Computed values

With DFT-r2SCAN, we obtain for a Zn atom (bonded to 4 O; 3.76 Å from the defect) at an O vacancy holding one H (charge +1; as H on metal; the missing O was bonded to 1 In, 1 Ga and 1 Zn; nearest metals Ga at 1.8 Å, Zn at 1.9 Å, In at 2.3 Å, Ga at 3.2 Å and Ga at 3.5 Å) in a-InGaZnO (In:Ga:Zn = 3:2:1) (remark: such values missed their lab check; a learned potential made the glass) a C_Q (e²qQ/h) of ⁶⁷Zn of -20.4 MHz and a quadrupolar asymmetry parameter η_Q of 0.61.
Calculations on a Zn atom (with a share of the trapped electrons; neighbours O at 1.98, 2.08 and 2.16 Å; H at 2.02 Å; nearest metal Ga at 2.60 Å; 1.64 Å from the defect) at an O vacancy with one H 2.0 Å away (charge -1; as H on metal; the missing O was bonded to 2 Ga and 2 Zn; the metals nearest to the vacant site are Ga at 1.5 Å, Zn at 1.6 Å, Ga at 2.0 Å, Zn at 2.7 Å and Zn at 2.8 Å) in amorphous ternary oxide containing gallium and zinc in a mole ratio of 2 to 1 with HSE06 on r2SCAN geometries (remark: such values missed their lab check; a learned potential made the glass; metals trap two of the electrons) yield a C_Q (e²qQ/h) of ⁶⁷Zn of -18.9 MHz and a quadrupolar asymmetry parameter η_Q of 0.48.
Calculations on a Zn atom (bonded to 5 O; 3.57 Å from the defect) at interstitial H (charge +1; as a hydroxyl; nearest metals Ga at 2.4 Å, Zn at 2.5 Å, In at 2.9 Å, Zn at 3.0 Å and Ga at 3.3 Å) in amorphous phase of InGaZnO4 (3 K/ps quench) with DFT-r2SCAN (remark: such values missed their lab check; a learned potential made the glass; the sign means little, as η is near 1) yield a C_Q (e²qQ/h) of ⁶⁷Zn of 18.6 MHz and a quadrupolar asymmetry parameter η_Q of 0.97.
With DFT-r2SCAN, we obtain for a Zn atom (bonded to 4 O; 3.82 Å from the defect) at an O vacancy (charge 0; the missing O was bonded to 3 Ga and 1 Zn; nearest metals Ga at 1.6 Å, Ga at 1.7 Å, Ga at 2.1 Å, Zn at 2.4 Å and Ga at 3.1 Å) in amorphous ternary oxide containing gallium and zinc in a mole ratio of 1 to 2 (remark: such values missed their lab check; a learned potential made the glass; the sign means little, as η is near 1) a C_Q (e²qQ/h) of ⁶⁷Zn of -25.4 MHz and a quadrupolar asymmetry parameter η_Q of 0.94.
With r2SCAN with semicore states, we obtain for a Zn atom (bonded to 4 O at 1.88 to 2.12 Å) in amorphous ternary oxide containing gallium and zinc in a mole ratio of 1 to 5 (defect-free, quenched sample 3) (remark: such values missed their lab check; a learned potential made the glass) a C_Q (e²qQ/h) of ⁶⁷Zn of 26.4 MHz.
Calculations on a Zn atom (bonded to 4 O; 2.32 Å from the defect) at an O vacancy holding one H (charge +1; as H on metal; the missing O was bonded to 2 In and 2 Zn; nearest metals Zn at 1.9 Å, In at 2.1 Å, In at 2.2 Å, Zn at 2.3 Å and Zn at 3.0 Å) in amorphous In-Zn oxide (In:Zn = 1:1) with DFT-r2SCAN (remark: such values missed their lab check; a learned potential made the glass) yield a C_Q (e²qQ/h) of ⁶⁷Zn of -17.7 MHz and a quadrupolar asymmetry parameter η_Q of 0.69.
With r2SCAN with semicore states, we obtain for a Zn atom (bonded to 5 O at 1.99 to 2.21 Å) in amorphous In-Zn oxide (In:Zn = 1:5) (defect-free, quenched sample 5) (remark: such values missed their lab check; a learned potential made the glass) a C_Q (e²qQ/h) of ⁶⁷Zn of 13.2 MHz.
Calculations on a Zn atom (bonded to 3 O; to 4 O without the defect; 2.65 Å from the defect) at an O vacancy holding one H (charge +1; as H on metal; the missing O was bonded to 2 In and 2 Zn; nearest metals Zn at 1.8 Å, In at 2.0 Å, In at 2.5 Å, Zn at 2.7 Å and In at 3.5 Å) in a-InGaZnO (In:Ga:Zn = 2:1:3) with DFT-r2SCAN (remark: such values missed their lab check; a learned potential made the glass) yield a C_Q (e²qQ/h) of ⁶⁷Zn of 51.0 MHz and a quadrupolar asymmetry parameter η_Q of 0.76.
Calculations on a Zn atom (bonded to 4 O; 3.38 Å from the defect) at interstitial H (charge +1; as a hydroxyl; nearest metals Zn at 2.4 Å, Zn at 2.6 Å, Ga at 2.6 Å, In at 2.8 Å and Ga at 2.8 Å) in a-InGaZnO (In:Ga:Zn = 1:1:2) with LAK on r2SCAN geometries (remark: such values missed their lab check; a learned potential made the glass) yield a C_Q (e²qQ/h) of ⁶⁷Zn of -7.2 MHz.
Calculations on a Zn atom (bonded to 4 O; 3.94 Å from the defect) at an O vacancy (charge 0; the missing O was bonded to 4 Zn; nearest metals Zn at 1.2 Å, Zn at 1.5 Å, Zn at 2.6 Å, Zn at 3.0 Å and Zn at 3.0 Å) in amorphous In-Zn oxide (In:Zn = 1:3) with LAK on r2SCAN geometries (remark: such values missed their lab check; a learned potential made the glass; it may ionize in a larger cell; includes a lasting rearrangement of the glass) yield a C_Q (e²qQ/h) of ⁶⁷Zn of -12.9 MHz.
With r2SCAN with semicore states, we obtain for a Zn atom (bonded to 4 O at 1.95 to 2.07 Å) in amorphous ternary oxide containing indium and zinc in a mole ratio of 2 to 1 (defect-free, quenched sample 4) (remark: such values missed their lab check; a learned potential made the glass) a C_Q (e²qQ/h) of ⁶⁷Zn of 21.9 MHz.
With DFT-r2SCAN, we obtain for a Zn atom (bonded to 4 O; 2.03 Å from the defect) at an O vacancy (charge +2; the missing O was bonded to 1 Ga and 3 Zn; nearest metals Zn at 2.0 Å, Zn at 2.5 Å, Zn at 2.8 Å, Zn at 2.8 Å and Ga at 3.0 Å) in a-InGaZnO (In:Ga:Zn = 1:3:6) (remark: such values missed their lab check; a learned potential made the glass; includes a lasting rearrangement of the glass) a C_Q (e²qQ/h) of ⁶⁷Zn of 35.9 MHz and a quadrupolar asymmetry parameter η_Q of 0.33.
Calculations on a Zn atom (bonded to 4 O; 3.89 Å from the defect) at interstitial H (charge -1; as H on metal; nearest metals Zn at 1.7 Å, In at 2.0 Å, Zn at 2.8 Å, In at 3.3 Å and Zn at 3.4 Å) in a-InGaZnO (In:Ga:Zn = 1:1:4) with HSE06 on r2SCAN geometries (remark: such values missed their lab check; a learned potential made the glass; usually not the lowest form at this charge) yield a C_Q (e²qQ/h) of ⁶⁷Zn of 21.7 MHz.
With LAK on r2SCAN geometries, we obtain for a Zn atom (neighbours O at 1.89, 1.94, 1.96 and 2.06 Å; nearest metal In at 2.97 Å; 2.29 Å from the defect) at interstitial H (charge +1; as a hydroxyl; nearest metals Zn at 2.3 Å, Zn at 2.5 Å, In at 2.6 Å, In at 2.8 Å and In at 2.8 Å) in a-InGaZnO (In:Ga:Zn = 3:1:1) (remark: such values missed their lab check; a learned potential made the glass; includes a lasting rearrangement of the glass) a C_Q (e²qQ/h) of ⁶⁷Zn of 32.6 MHz and a quadrupolar asymmetry parameter η_Q of 0.60.
Calculations on a Zn atom (bonded to 4 O; 3.85 Å from the defect) at an O vacancy holding one H (charge +1; as H on metal; the missing O was bonded to 3 In and 1 Zn; nearest metals In at 2.2 Å, In at 2.3 Å, Zn at 2.5 Å, In at 2.6 Å and Ga at 3.3 Å) in amorphous In-Ga-Zn oxide (In:Ga:Zn = 4:1:1) with DFT-r2SCAN (remark: such values missed their lab check; a learned potential made the glass) yield a C_Q (e²qQ/h) of ⁶⁷Zn of -30.3 MHz and a quadrupolar asymmetry parameter η_Q of 0.64.
With HSE06 on r2SCAN geometries, we obtain for a Zn atom (bonded to 4 O; 3.97 Å from the defect) at an O vacancy holding one H (charge +1; as H on metal; the missing O was bonded to 4 Zn; nearest metals Zn at 1.9 Å, Zn at 1.9 Å, Zn at 2.4 Å, Zn at 3.1 Å and Zn at 3.2 Å) in amorphous ternary oxide containing indium and zinc in a mole ratio of 1 to 2 (remark: such values missed their lab check; a learned potential made the glass) a C_Q (e²qQ/h) of ⁶⁷Zn of 25.3 MHz.
With LAK on r2SCAN geometries, we obtain for a Zn atom (bonded to 4 O; 3.80 Å from the defect) at an O vacancy (charge 0; the missing O was bonded to 2 Ga and 1 Zn; nearest metals Ga at 1.7 Å, Zn at 1.9 Å, Ga at 2.9 Å, Ga at 3.0 Å and Ga at 3.6 Å) in amorphous Ga-Zn oxide (Ga:Zn = 1:1) (remark: such values missed their lab check; a learned potential made the glass; includes a lasting rearrangement of the glass) a C_Q (e²qQ/h) of ⁶⁷Zn of 10.9 MHz.
With LAK on r2SCAN geometries, we obtain for a Zn atom (bonded to 3 O; to 4 O without the defect; 1.72 Å from the defect) at an O vacancy (charge 0; the missing O was bonded to 1 In, 1 Ga and 1 Zn; nearest metals Ga at 1.7 Å, Zn at 1.7 Å, In at 2.9 Å, Ga at 3.1 Å and Ga at 3.2 Å) in a-InGaZnO (In:Ga:Zn = 1:2:1) (remark: such values missed their lab check; a learned potential made the glass; includes a lasting rearrangement of the glass) a C_Q (e²qQ/h) of ⁶⁷Zn of 11.4 MHz.
Calculations on a Zn atom (bonded to 4 O at 1.94 to 2.02 Å) in a-InGaZnO (In:Ga:Zn = 5:1:6) (defect-free, quenched sample 5) with LAK on r2SCAN geometries (remark: such values missed their lab check; a learned potential made the glass) yield a C_Q (e²qQ/h) of ⁶⁷Zn of 22.9 MHz.
Calculations on a Zn atom (bonded to 4 O; 2.68 Å from the defect) at interstitial H (charge -1; as H on metal; nearest metals In at 1.8 Å, In at 1.9 Å, Zn at 2.7 Å, Zn at 3.0 Å and In at 3.2 Å) in a-InGaZnO (In:Ga:Zn = 2:1:1) with DFT-r2SCAN (remark: such values missed their lab check; a learned potential made the glass; usually not the lowest form at this charge) yield a C_Q (e²qQ/h) of ⁶⁷Zn of -29.6 MHz and a quadrupolar asymmetry parameter η_Q of 0.24.
With LAK on r2SCAN geometries, we obtain for a Zn atom (bonded to 5 O at 1.95 to 2.32 Å) in amorphous In-Ga-Zn oxide (In:Ga:Zn = 2:1:2) (defect-free, quenched sample 7) (remark: such values missed their lab check; a learned potential made the glass) a C_Q (e²qQ/h) of ⁶⁷Zn of -11.0 MHz.
Calculations on a Zn atom (bonded to 5 O; to 4 O without the defect; 2.78 Å from the defect) at interstitial H (charge -1; as a hydroxyl; nearest metals Ga at 2.6 Å, In at 2.7 Å, In at 2.7 Å, Zn at 2.8 Å and Zn at 2.8 Å) in a-InGaZnO (In:Ga:Zn = 3:1:2) with LAK on r2SCAN geometries (remark: such values missed their lab check; a learned potential made the glass; metals trap two of the electrons, and in HSE06 such forms are almost never as stable as charge +1; includes a lasting rearrangement of the glass) yield a C_Q (e²qQ/h) of ⁶⁷Zn of 10.8 MHz.
With LAK on r2SCAN geometries, we obtain for a Zn atom (bonded to 4 O; 3.80 Å from the defect) at an O vacancy holding one H (charge +1; as H on metal; the missing O was bonded to 3 In and 1 Ga; nearest metals Ga at 1.8 Å, In at 2.2 Å, In at 2.5 Å, In at 2.8 Å and In at 3.6 Å) in a-InGaZnO (In:Ga:Zn = 10:1:1) (remark: such values missed their lab check; a learned potential made the glass; the structure isn't a minimum in HSE06) a C_Q (e²qQ/h) of ⁶⁷Zn of 27.3 MHz.